Simulation summary

1. perovskite SrTiO3:Ca,Zr (4 Ca_Sr + 4 Zr_Ti per 8 f.u.), single SQS, zero stress, space group P1, pseudocubic axes with a ≤ b ≤ c: PBEsol (remark: not checked against measurements; the perovskite cell's tilts and polarity may come from its cation order) average bond angle at anions shared by neighboring octahedra 154.4 °, max. cell-angle deviation from 90° 0.7 °
2. rock-salt MgO supercell with 8 of its 16 Mg atoms replaced by Be, lowest-energy config. found, stress σ = 0: r²SCAN+rVV10 (remark: not checked against measurements; the rock-salt cell is probably only metastable; the rock-salt cell is far from its ideal form) ΔE vs. 0.5 rocksalt MgO + 0.5 wurtzite BeO 314.1 meV per formula unit
3. amorphous SiO2 with 4.1 OH/nm², band of the Si-O stretch of OH bonded to Si (mixed with the motion of the slab's own bonds; the lower in wavenumber of 2 such; one mode per cell) at the reacting site before the step O-H* + (O)2Hf(C5H5)(NMe2)* → (O)3Hf(C5H5)* + HNMe2 (earlier: HfCp(NMe2)3 binds at O-H and loses NMe2 as HNMe2, then the grafted group loses NMe2 as HNMe2 to another O-H), 1.5 nm² per periodic cell: PBEsol (remark: not checked against measurements; one small patch, and a learned potential made the glass) infrared band strength per cell for out-of-plane polarisation 0.6 km/mol
4. amorphous HfO2 with 6.7 OH/nm², band of the bend of OH bonded to two Hf (the highest in wavenumber of 6 such; one mode per cell), 1.2 nm² per periodic cell: r²SCAN+rVV10 (remark: not checked against measurements; one small patch, and a learned potential made the glass) infrared band strength per cell for out-of-plane polarisation 3.2 km/mol
5. amorphous In-Zn mixed oxide with a molar In-to-Zn ratio of 1:3, O atom (neighbours Zn at 1.93 Å (which has 4 O), Zn at 1.93 Å (4 O), In at 2.02 Å (4 O)), sample 6, generated by quenching, no defect introduced, smeared by 1 eV, energy axis anchored to the peak position measured for ZnO: r²SCAN with half a core hole (remark: not checked against measurements; a learned potential made the glass) peak absorption cross section at the oxygen K edge (1st peak out of 2) 1.19 Mb, cross section at the 2nd of 2 maxima in the O K-edge NEXAFS 0.48 Mb
6. NO adsorbed on Si(111), with one Cl on each top Si atom, coverage 0.87 per nm², intact: HSE06-D3//r²SCAN+rVV10 (remark: not checked against measurements; the gap nearly closes, so it's sensitive to the cell and method; at best metastable, as a reacted form is lower in r2SCAN+rVV10) adsorption energy, defined as E(adsorbate/surface) − E(surface) − E(free adsorbate) -0.09 eV
7. NH2/H-terminated GaN(10-10) (one NH2 on each top-layer Ga, one H on each top-layer N), N atom (in H3N2; bonded to 2 H and N; accepting an H bond from N, donating an H bond to N) of the adsorbed product of the step NH2* + N2H4 → NHNH2* + NH3, coverage 1.01 × 10¹⁴ cm⁻²: r²SCAN ΔSCF on r²SCAN+rVV10 geometries (remark: not checked against measurements; the product may have lower forms) N 1s core-level shift with respect to N bound to 2 H and another N in gaseous N2H4 -2.13 eV, initial-state N 1s binding energy shift with respect to N bound to 2 H and another N in gaseous N2H4 -0.02 eV, final-state contribution to the N 1s core-level shift relative to N bonded to 2 H and N in gas-phase N2H4 -2.11 eV
8. hexagonal La2O3, Si-Si pair (Si_La–Si_La), charge 0, atom: Si with 3 O at 1.72 to 1.81 Å and 1 La at 3.23 Å, part of the defect: PBEsol ΔSCF on r²SCAN geometries (remark: such values missed their lab check; the frozen core may make Si's shifts 10 to 20% too large) Si 2p core-level shift with respect to Si_La in the +1 charge state -1.38 eV
9. the aqueous equilibrium [Ta(C4H3O6)(OH)3]⁻ + H2O ⇌ [Ta(C4H3O6)(OH)4]²⁻ + H⁺, ligand, in any protonation state: L-tartrate: DLPNO-CCSD(T)/CBS//B3LYP-D4 plus ωB97M-V/SMD solvation with no outer waters and a literature proton hydration energy (remark: the same calculation in ωB97M-V/SMD missed its lab check; the method's mean absolute error on like measurements is 4.4 log units) ionisation constant pKa at 25 °C 11.0
10. amorphous In-Ga mixed oxide with a molar In-to-Ga ratio of 1:2, Ga atom (neighbours O at 1.84, 1.89 and 1.91 Å; H at 1.52 Å; nearest metal Ga at 2.68 Å; 1.52 Å from the defect) at an O vacancy holding one H (charge -1; as H on metal; the missing O was bonded to 2 In and 2 Ga; nearest metals In at 1.8 Å, Ga at 2.0 Å, In at 2.1 Å, Ga at 2.5 Å and Ga at 3.7 Å): HSE06 ΔSCF on r²SCAN geometries (remark: not checked against measurements; a learned potential made the glass; metals trap two of the electrons, and in HSE06 such forms are almost never as stable as charge +1; without the cell's charged background, about 0.2 eV higher per unit of positive charge) core-electron binding energy shift ΔCEBE of Ga 2p from the Ga mean in the defect-free film -0.14 eV
11. gaseous MoBr(CO)4, name: bromotetracarbonylmolybdenum: G0W0@ωB97X-D3(BJ)//ωB97X-D3(BJ) (remark: not checked against measurements) binding energy of occupied level 7, counted from the highest, with levels of like energy grouped 10.4 eV, binding energy of occupied level 8, counted from the highest, with levels of like energy grouped 10.8 eV, binding energy of occupied level 9, counted from the highest, with levels of like energy grouped 11.3 eV, binding energy of occupied level 10, counted from the highest, with levels of like energy grouped 11.5 eV, binding energy of occupied level 11, counted from the highest, with levels of like energy grouped 14.6 eV, binding energy of occupied level 12, counted from the highest, with levels of like energy grouped 15.4 eV
12. amorphous In-Ga oxide (In:Ga = 1:5), O atom (neighbours Ga at 1.82 Å (which has 4 O), Ga at 1.85 Å (3 O), In at 2.35 Å (5 O); 3.48 Å from the defect) at an O vacancy with one H 3.1 Å away (charge 0; as a hydroxyl; the missing O was bonded to 1 In and 2 Ga; the metals nearest to the vacant site are Ga at 1.5 Å, Ga at 1.5 Å, Ga at 3.0 Å, In at 3.0 Å and In at 3.4 Å): HSE06 on r²SCAN geometries (remark: a learned potential made the glass; this form is never the stable one in HSE06) s-orbital spin population in the atom's PAW sphere 0.006 electrons, p spin population ρp inside the atom's PAW sphere 0.054 electrons
13. β-Si3N4(0001) functionalized with 6.0 NH2 and 6.0 NH per nm² and then modified by adding 1.3 HF per nm², recoil ejection of H from the surface, kick along the outward normal to the H atom and not to its ligands, which has 1 H-F bond to the surface or its ligands and lies 1.54 Å below the highest atom, 1.50 nm² cell at 0 K, one trajectory after a recoil of 7.174 eV: r²SCAN molecular dynamics trajectory angle to the surface normal upon detachment of the hydrogen 52 °, in-plane Ek of the H recoil as it escapes the surface 0.88 eV, slab kinetic energy as the H atom clears the surface 0.41 eV, largest slab-atom displacement at the moment the ejected H comes clear 0.39 Å
14. pristine rutile TiO2(110), Cl atom (in Cl3Si; bonded to Si, and to Ti of the surface; Cl-Si 2.11 Å, Cl-surface Ti 2.67 Å) of the adsorbed product of the step Si2Cl6 → SiCl3* + SiCl3* (SiCl3 = trichlorosilyl), coverage 0.87 × 10¹⁴ cm⁻²: r²SCAN on r²SCAN+rVV10 geometries (remark: the product may have lower forms) Bader effective charge of chlorine in the ground state -0.72 e, Bader charge of Cl with the core hole (hole charge included) 0.00 e, adsorbate's uptake of Bader electrons in response to core ionisation (overstates the charge transfer) 0.16
15. bcc Fe, substitutional Ta: RPBE (remark: this method missed its lab check) defect relaxation volume 8.1 Å³, slope of the defect formation energy versus biaxial strain in the (110) plane (tensile positive) -100 meV/%, strain derivative of the defect formation energy under uniaxial tension along [100] -27 meV/%
16. a shorted capacitor of polar (Pca21) Hf0.5Zr0.5O2 (001) between Ta-ended TaN(111) electrodes, 8 cation planes thick, ordered alloy, rock-salt TaN strained to fit the film, abrupt single-domain model, polarization counted from cubic fluorite, with 1/2 F added for each outermost cation at its top interface, polarized away from the top interface: r²SCAN+rVV10 (remark: the same calculation in HSE06 missed its lab check; an electrode reconstructed) n-type Schottky barrier with polarisation pointing away from the interface 1.36 eV, φBn at the interface where P points from the film into the electrode 1.79 eV, hole SBH at the interface on the tail side of the polarization vector 3.27 eV, hole barrier height for polarization directed toward the interface 2.83 eV